Relaxed structures from a DFT study of H at the coincidence interface of Cu(111) with two sheets of 2H-MoS2

They can include metastable forms and reference structures, such as a clean host or a free molecule. Learned potentials proposed many of the starting structures, and made any amorphous part.

A slab (Cu113HMo24S48), relaxed in r2SCAN+rVV10 with the first 31 atoms held:
186
Lattice="-10.0695 4.3602 0 1.2587 -10.9005 0 0 0 34.94" pbc="T T F"
S -2.632 -4.004 15.807
S -2.005 -9.453 15.914
S -7.037 -7.276 15.914
S -3.888 -6.866 15.863
S -0.783 -6.52 15.862
S -8.925 -4.73 15.922
S -5.735 -4.347 15.862
S -7.665 -1.822 15.914
S -4.483 -1.485 15.863
S -1.377 -1.145 15.862
S -9.595 0.7 15.863
S -6.408 1.083 15.93
Cu -3.868 -6.247 18.131
Cu -1.297 -6.195 18.132
Cu -5.197 -4.064 18.132
Cu -2.632 -4.004 18.092
Cu -0.071 -3.953 18.131
Cu -3.956 -1.811 18.131
Cu -1.401 -1.752 18.132
Cu -2.593 -8.385 18.217
Cu -6.429 -6.229 18.224
Cu -8.876 -1.819 18.224
Cu -6.445 -1.847 18.217
Cu -7.65 0.378 18.24
Cu -5.176 0.36 18.24
Cu -2.66 0.397 18.224
Cu -6.398 2.511 18.24
Cu -8.927 2.581 18.217
Cu 1.121 -10.511 18.276
Cu -0.075 -8.361 18.276
Cu -7.684 -4.04 18.276
S -3.682 -8.727 6.514
S -0.535 -8.363 6.514
S -8.717 -6.547 6.514
S -5.57 -6.183 6.515
S -2.423 -5.82 6.515
S -7.458 -3.64 6.514
S -4.311 -3.277 6.515
S -1.165 -2.913 6.515
S -9.346 -1.096 6.515
S -6.199 -0.733 6.514
S -3.053 -0.37 6.515
S -8.088 1.81 6.514
Mo -2.004 -9.453 8.071
Mo -7.038 -7.273 8.071
Mo -3.892 -6.91 8.072
Mo -0.745 -6.547 8.072
Mo -8.926 -4.73 8.071
Mo -5.78 -4.367 8.072
Mo -2.633 -4.003 8.073
Mo -7.668 -1.823 8.071
Mo -4.521 -1.459 8.072
Mo -1.374 -1.096 8.072
Mo -9.556 0.72 8.072
Mo -6.409 1.084 8.071
S -3.682 -8.727 9.63
S -0.535 -8.364 9.63
S -8.716 -6.546 9.63
S -5.571 -6.184 9.63
S -2.423 -5.821 9.63
S -7.459 -3.64 9.63
S -4.312 -3.276 9.63
S -1.164 -2.913 9.63
S -9.346 -1.097 9.63
S -6.2 -0.733 9.63
S -3.053 -0.369 9.63
S -8.087 1.811 9.63
S -3.911 -6.928 12.728
S -0.73 -6.565 12.731
S -5.8 -4.371 12.73
S -2.632 -4.004 12.682
S -4.525 -1.434 12.728
S -1.365 -1.077 12.731
S -9.529 0.71 12.729
S -2.006 -9.441 12.759
S -7.047 -7.285 12.76
S -8.925 -4.731 12.772
S -7.653 -1.828 12.759
S -6.409 1.083 12.765
Mo -3.687 -8.723 14.316
Mo -0.538 -8.362 14.322
Mo -8.716 -6.552 14.322
Mo -5.572 -6.181 14.295
Mo -2.43 -5.817 14.251
Mo -7.452 -3.639 14.322
Mo -4.303 -3.273 14.251
Mo -1.163 -2.922 14.251
Mo -9.345 -1.102 14.295
Mo -6.191 -0.73 14.315
Mo -3.047 -0.369 14.294
Mo -8.087 1.801 14.317
Cu -5.133 -6.91 20.228
Cu -2.608 -6.902 20.198
Cu -6.403 -4.748 20.247
Cu -3.885 -4.74 20.152
Cu -1.372 -4.722 20.154
Cu -5.156 -2.577 20.197
Cu -2.647 -2.553 20.153
Cu -0.138 -2.534 20.195
Cu -8.938 -0.358 20.227
Cu -3.9 -0.386 20.231
Cu -1.393 -0.369 20.248
Cu -1.367 -9.09 20.277
Cu -7.676 -6.904 20.275
Cu -0.107 -6.898 20.252
Cu -8.928 -4.731 20.318
Cu -7.673 -2.561 20.277
Cu -6.417 -0.385 20.252
Cu -7.676 1.822 20.251
Cu -5.136 1.811 20.253
Cu -2.634 -5.455 22.242
Cu -3.893 -3.288 22.242
Cu -1.387 -3.282 22.237
Cu -0.124 -9.833 22.321
Cu -3.88 -7.638 22.277
Cu -1.379 -7.641 22.294
Cu -7.661 -5.46 22.318
Cu -5.136 -5.458 22.267
Cu -0.13 -5.446 22.272
Cu -8.94 -3.275 22.322
Cu -6.41 -3.286 22.287
Cu -7.685 -1.093 22.294
Cu -5.159 -1.117 22.277
Cu -2.64 -1.118 22.271
Cu -0.122 -1.105 22.288
Cu -8.94 1.088 22.269
Cu -6.411 1.078 22.282
Cu -3.894 1.063 22.298
Cu -7.657 3.264 22.289
Cu -2.632 -8.386 24.344
Cu -6.397 -6.192 24.336
Cu -3.889 -6.196 24.33
Cu -1.382 -6.192 24.325
Cu -5.158 -4.017 24.331
Cu -2.639 -4.012 24.313
Cu -0.125 -4.002 24.326
Cu -8.943 -1.826 24.346
Cu -6.425 -1.838 24.334
Cu -3.9 -1.841 24.325
Cu -1.378 -1.837 24.328
Cu -5.161 0.335 24.336
Cu -7.676 0.358 24.336
Cu -8.924 2.527 24.33
Cu -6.403 2.525 24.336
Cu 1.136 -10.556 24.355
Cu -0.124 -8.383 24.367
Cu -7.678 -4.015 24.354
Cu -2.636 0.33 24.358
Cu -1.358 -9.126 26.432
Cu -7.677 -6.918 26.356
Cu -5.164 -6.925 26.395
Cu -2.638 -6.933 26.371
Cu -0.126 -6.933 26.384
Cu -8.947 -4.762 26.438
Cu -6.425 -4.749 26.393
Cu -3.895 -4.743 26.371
Cu -1.383 -4.741 26.364
Cu -7.68 -2.565 26.382
Cu -5.16 -2.564 26.372
Cu -2.637 -2.559 26.365
Cu -0.12 -2.548 26.385
Cu -8.94 -0.374 26.377
Cu -6.425 -0.387 26.378
Cu -3.896 -0.383 26.384
Cu -1.371 -0.369 26.428
Cu -7.675 1.814 26.396
Cu -5.154 1.792 26.378
Cu -3.906 -7.652 28.416
Cu -1.397 -7.635 28.392
Cu -7.656 -5.474 28.439
Cu -5.128 -5.455 28.415
Cu -2.638 -5.463 28.41
Cu -0.13 -5.473 28.413
Cu -8.927 -3.271 28.395
Cu -6.421 -3.289 28.414
Cu -3.903 -3.289 28.413
Cu -1.383 -3.286 28.403
Cu -7.673 -1.106 28.421
Cu -5.165 -1.11 28.416
Cu -2.655 -1.129 28.386
Cu -0.109 -1.122 28.434
Cu -8.936 1.041 28.417
Cu -6.428 1.078 28.42
Cu -3.924 1.065 28.396
Cu -7.689 3.262 28.473
H -7.732 -6.894 29.409

A slab (Cu113HMo24S48), relaxed in r2SCAN+rVV10 with the first 31 atoms held:
186
Lattice="-10.0695 4.3602 0 1.2587 -10.9005 0 0 0 34.94" pbc="T T F"
S -2.632 -4.004 15.807
S -2.005 -9.453 15.914
S -7.037 -7.276 15.914
S -3.888 -6.866 15.863
S -0.783 -6.52 15.862
S -8.925 -4.73 15.922
S -5.735 -4.347 15.862
S -7.665 -1.822 15.914
S -4.483 -1.485 15.863
S -1.377 -1.145 15.862
S -9.595 0.7 15.863
S -6.408 1.083 15.93
Cu -3.868 -6.247 18.131
Cu -1.297 -6.195 18.132
Cu -5.197 -4.064 18.132
Cu -2.632 -4.004 18.092
Cu -0.071 -3.953 18.131
Cu -3.956 -1.811 18.131
Cu -1.401 -1.752 18.132
Cu -2.593 -8.385 18.217
Cu -6.429 -6.229 18.224
Cu -8.876 -1.819 18.224
Cu -6.445 -1.847 18.217
Cu -7.65 0.378 18.24
Cu -5.176 0.36 18.24
Cu -2.66 0.397 18.224
Cu -6.398 2.511 18.24
Cu -8.927 2.581 18.217
Cu 1.121 -10.511 18.276
Cu -0.075 -8.361 18.276
Cu -7.684 -4.04 18.276
S -3.681 -8.727 6.511
S -0.535 -8.364 6.511
S -8.716 -6.547 6.511
S -5.569 -6.184 6.512
S -2.423 -5.82 6.512
S -7.457 -3.64 6.511
S -4.31 -3.277 6.512
S -1.164 -2.914 6.512
S -9.345 -1.097 6.512
S -6.198 -0.734 6.511
S -3.052 -0.37 6.512
S -8.087 1.81 6.511
Mo -2.003 -9.454 8.068
Mo -7.038 -7.274 8.068
Mo -3.891 -6.911 8.069
Mo -0.744 -6.547 8.069
Mo -8.926 -4.73 8.068
Mo -5.779 -4.367 8.069
Mo -2.632 -4.004 8.07
Mo -7.667 -1.824 8.068
Mo -4.52 -1.46 8.069
Mo -1.373 -1.097 8.069
Mo -9.555 0.72 8.069
Mo -6.408 1.083 8.068
S -3.681 -8.728 9.627
S -0.534 -8.365 9.627
S -8.715 -6.546 9.627
S -5.57 -6.184 9.627
S -2.423 -5.822 9.627
S -7.458 -3.64 9.627
S -4.311 -3.277 9.627
S -1.163 -2.913 9.627
S -9.345 -1.097 9.627
S -6.199 -0.733 9.627
S -3.052 -0.37 9.627
S -8.086 1.81 9.627
S -3.911 -6.928 12.729
S -0.73 -6.565 12.73
S -5.8 -4.371 12.73
S -2.632 -4.004 12.682
S -4.525 -1.434 12.729
S -1.365 -1.077 12.731
S -9.529 0.71 12.729
S -2.006 -9.441 12.759
S -7.047 -7.284 12.759
S -8.925 -4.731 12.773
S -7.653 -1.828 12.759
S -6.408 1.083 12.766
Mo -3.686 -8.723 14.316
Mo -0.539 -8.361 14.322
Mo -8.715 -6.554 14.322
Mo -5.573 -6.181 14.295
Mo -2.429 -5.817 14.251
Mo -7.451 -3.637 14.322
Mo -4.303 -3.273 14.251
Mo -1.163 -2.922 14.251
Mo -9.345 -1.102 14.295
Mo -6.192 -0.732 14.316
Mo -3.047 -0.368 14.295
Mo -8.087 1.803 14.316
Cu -5.132 -6.911 20.229
Cu -2.608 -6.903 20.196
Cu -3.883 -4.743 20.153
Cu -1.37 -4.719 20.154
Cu -5.156 -2.579 20.196
Cu -2.648 -2.554 20.152
Cu -0.137 -2.533 20.196
Cu -8.938 -0.354 20.229
Cu -3.901 -0.389 20.228
Cu -1.393 -0.368 20.25
Cu -1.363 -9.09 20.276
Cu -7.676 -6.902 20.276
Cu -0.104 -6.897 20.25
Cu -8.927 -4.731 20.322
Cu -6.403 -4.749 20.251
Cu -7.672 -2.562 20.277
Cu -6.416 -0.384 20.25
Cu -7.677 1.822 20.25
Cu -5.136 1.81 20.25
Cu -2.626 -5.46 22.24
Cu -3.895 -3.293 22.239
Cu -1.383 -3.277 22.24
Cu -0.12 -9.834 22.326
Cu -3.874 -7.642 22.276
Cu -1.373 -7.641 22.288
Cu -7.661 -5.46 22.328
Cu -5.132 -5.462 22.269
Cu -0.128 -5.447 22.268
Cu -8.936 -3.277 22.328
Cu -6.41 -3.287 22.289
Cu -7.683 -1.096 22.287
Cu -5.161 -1.122 22.275
Cu -2.644 -1.122 22.267
Cu -0.121 -1.102 22.289
Cu -8.939 1.093 22.276
Cu -6.41 1.076 22.281
Cu -3.894 1.06 22.286
Cu -7.656 3.265 22.287
Cu -2.62 -8.391 24.338
Cu -6.406 -6.19 24.343
Cu -3.881 -6.197 24.321
Cu -1.369 -6.202 24.331
Cu -5.162 -4.021 24.331
Cu -2.636 -4.017 24.305
Cu -0.125 -4.006 24.321
Cu -8.939 -1.835 24.344
Cu -6.432 -1.844 24.339
Cu -3.902 -1.849 24.32
Cu -1.376 -1.827 24.331
Cu -5.156 0.333 24.326
Cu -2.633 0.334 24.342
Cu -7.679 0.351 24.327
Cu -8.926 2.544 24.338
Cu -6.403 2.527 24.326
Cu 1.144 -10.539 24.376
Cu -0.105 -8.39 24.377
Cu -7.688 -4.022 24.377
Cu -1.344 -9.113 26.389
Cu -0.107 -6.953 26.387
Cu -7.684 -6.891 26.389
Cu -5.161 -6.923 26.369
Cu -2.632 -6.93 26.37
Cu -6.446 -4.742 26.387
Cu -3.894 -4.747 26.361
Cu -1.38 -4.741 26.361
Cu -7.696 -2.59 26.39
Cu -5.162 -2.567 26.37
Cu -2.641 -2.566 26.36
Cu -0.12 -2.557 26.37
Cu -8.932 -0.39 26.37
Cu -6.411 -0.384 26.371
Cu -3.892 -0.382 26.369
Cu -1.362 -0.358 26.386
Cu -7.674 1.791 26.371
Cu -5.158 1.798 26.37
Cu -0.109 -9.825 28.416
Cu -3.908 -7.65 28.408
Cu -1.401 -7.641 28.397
Cu -7.687 -5.462 28.418
Cu -5.162 -5.465 28.393
Cu -2.65 -5.469 28.403
Cu -0.127 -5.478 28.394
Cu -8.936 -3.304 28.417
Cu -6.398 -3.278 28.398
Cu -3.89 -3.283 28.402
Cu -1.378 -3.302 28.403
Cu -7.676 -1.116 28.398
Cu -5.153 -1.103 28.409
Cu -2.633 -1.109 28.394
Cu -0.122 -1.132 28.398
Cu -8.93 1.061 28.407
Cu -6.416 1.07 28.406
Cu -3.893 1.072 28.397
Cu -7.682 3.253 28.397
H -8.935 -4.744 29.335

A slab (Cu114HMo24S48, net moment 0.9 μB), relaxed in r2SCAN+rVV10 with the first 31 atoms held:
187
Lattice="-10.0695 4.3602 0 1.2587 -10.9005 0 0 0 34.94" pbc="T T F"
S -2.632 -4.004 15.807
S -2.005 -9.453 15.914
S -7.037 -7.276 15.914
S -3.888 -6.866 15.863
S -0.783 -6.52 15.862
S -8.925 -4.73 15.922
S -5.735 -4.347 15.862
S -7.665 -1.822 15.914
S -4.483 -1.485 15.863
S -1.377 -1.145 15.862
S -9.595 0.7 15.863
S -6.408 1.083 15.93
Cu -3.868 -6.247 18.131
Cu -1.297 -6.195 18.132
Cu -5.197 -4.064 18.132
Cu -2.632 -4.004 18.092
Cu -0.071 -3.953 18.131
Cu -3.956 -1.811 18.131
Cu -1.401 -1.752 18.132
Cu -2.593 -8.385 18.217
Cu -6.429 -6.229 18.224
Cu -8.876 -1.819 18.224
Cu -6.445 -1.847 18.217
Cu -7.65 0.378 18.24
Cu -5.176 0.36 18.24
Cu -2.66 0.397 18.224
Cu -6.398 2.511 18.24
Cu -8.927 2.581 18.217
Cu 1.121 -10.511 18.276
Cu -0.075 -8.361 18.276
Cu -7.684 -4.04 18.276
H -4.721 -8.272 5.389
S -3.79 -8.675 6.344
S -0.538 -8.375 6.537
S -8.724 -6.539 6.528
S -5.592 -6.157 6.505
S -2.408 -5.807 6.502
S -7.463 -3.636 6.518
S -4.309 -3.266 6.513
S -1.168 -2.905 6.519
S -9.349 -1.098 6.513
S -6.195 -0.746 6.501
S -3.043 -0.353 6.538
S -8.118 1.816 6.505
Mo -3.901 -6.903 8.027
Mo -6.418 1.092 8.026
Mo -1.955 -9.47 8.146
Mo -7.04 -7.268 8.07
Mo -0.745 -6.548 8.071
Mo -8.916 -4.723 8.089
Mo -5.779 -4.356 8.072
Mo -2.633 -4.001 8.069
Mo -7.666 -1.818 8.068
Mo -4.517 -1.452 8.071
Mo -1.369 -1.101 8.089
Mo -9.56 0.719 8.072
S -3.688 -8.721 9.585
S -8.705 -6.547 9.642
S -5.556 -6.184 9.617
S -2.433 -5.828 9.613
S -7.445 -3.627 9.637
S -4.309 -3.271 9.629
S -1.161 -2.924 9.637
S -9.344 -1.095 9.628
S -6.199 -0.713 9.612
S -8.073 1.808 9.617
S -0.509 -8.348 9.665
S -3.043 -0.392 9.665
S -3.911 -6.929 12.729
S -0.731 -6.564 12.732
S -5.8 -4.371 12.731
S -2.632 -4.005 12.682
S -4.526 -1.434 12.73
S -1.364 -1.077 12.732
S -9.529 0.71 12.729
S -2.007 -9.441 12.758
S -7.047 -7.285 12.759
S -8.925 -4.731 12.773
S -7.653 -1.827 12.759
S -6.408 1.083 12.766
Mo -3.686 -8.723 14.317
Mo -0.539 -8.362 14.322
Mo -8.715 -6.553 14.323
Mo -5.572 -6.182 14.295
Mo -2.429 -5.817 14.252
Mo -7.452 -3.638 14.322
Mo -4.302 -3.274 14.251
Mo -1.164 -2.923 14.251
Mo -9.345 -1.102 14.295
Mo -6.191 -0.731 14.317
Mo -3.047 -0.368 14.295
Mo -8.087 1.802 14.317
Cu -5.134 -6.909 20.229
Cu -2.609 -6.903 20.197
Cu -0.106 -6.898 20.249
Cu -6.402 -4.747 20.249
Cu -3.885 -4.742 20.153
Cu -1.371 -4.721 20.153
Cu -5.155 -2.578 20.197
Cu -2.646 -2.553 20.152
Cu -0.137 -2.534 20.197
Cu -8.937 -0.358 20.229
Cu -3.899 -0.387 20.229
Cu -1.392 -0.369 20.249
Cu -1.365 -9.09 20.275
Cu -7.675 -6.904 20.276
Cu -8.927 -4.732 20.318
Cu -7.671 -2.561 20.276
Cu -6.416 -0.384 20.253
Cu -7.677 1.822 20.253
Cu -5.137 1.81 20.253
Cu -2.632 -5.456 22.24
Cu -3.89 -3.29 22.24
Cu -1.385 -3.283 22.239
Cu -0.122 -9.834 22.318
Cu -3.881 -7.639 22.276
Cu -1.379 -7.639 22.289
Cu -7.659 -5.46 22.319
Cu -5.136 -5.458 22.272
Cu -0.131 -5.45 22.271
Cu -8.937 -3.274 22.319
Cu -6.407 -3.282 22.29
Cu -7.682 -1.095 22.292
Cu -5.156 -1.116 22.276
Cu -2.64 -1.12 22.27
Cu -0.121 -1.106 22.289
Cu -8.939 1.087 22.276
Cu -6.411 1.078 22.287
Cu -3.894 1.063 22.292
Cu -7.658 3.265 22.292
Cu -2.636 -8.383 24.339
Cu -6.401 -6.193 24.346
Cu -3.888 -6.195 24.327
Cu -1.383 -6.193 24.33
Cu -5.15 -4.014 24.33
Cu -2.637 -4.016 24.315
Cu -0.125 -4.01 24.327
Cu -8.94 -1.827 24.346
Cu -6.419 -1.834 24.339
Cu -3.899 -1.845 24.327
Cu -1.379 -1.842 24.33
Cu -5.158 0.337 24.338
Cu -2.64 0.331 24.345
Cu -7.676 0.35 24.338
Cu -8.925 2.528 24.339
Cu -6.406 2.525 24.338
Cu 1.144 -10.56 24.354
Cu -0.124 -8.379 24.354
Cu -7.672 -4.011 24.354
Cu -1.381 -9.113 26.391
Cu -7.668 -6.925 26.391
Cu -5.15 -6.927 26.386
Cu -2.637 -6.93 26.381
Cu -0.125 -6.925 26.388
Cu -8.932 -4.747 26.396
Cu -6.413 -4.744 26.388
Cu -3.896 -4.746 26.375
Cu -1.381 -4.744 26.375
Cu -7.678 -2.562 26.392
Cu -5.16 -2.566 26.382
Cu -2.64 -2.568 26.375
Cu -0.12 -2.563 26.382
Cu -8.936 -0.38 26.386
Cu -6.419 -0.385 26.388
Cu -3.901 -0.392 26.385
Cu -1.38 -0.39 26.388
Cu -7.671 1.797 26.387
Cu -5.155 1.789 26.387
Cu -0.125 -9.835 28.428
Cu -3.898 -7.654 28.424
Cu -1.384 -7.654 28.424
Cu -7.674 -5.472 28.429
Cu -5.156 -5.472 28.421
Cu -2.641 -5.473 28.416
Cu -0.127 -5.47 28.421
Cu -8.937 -3.291 28.429
Cu -6.418 -3.291 28.425
Cu -3.901 -3.293 28.416
Cu -1.384 -3.292 28.416
Cu -7.679 -1.11 28.427
Cu -5.161 -1.114 28.424
Cu -2.643 -1.116 28.421
Cu -0.123 -1.113 28.425
Cu -8.936 1.07 28.424
Cu -6.418 1.068 28.426
Cu -3.901 1.064 28.426
Cu -7.673 3.249 28.426
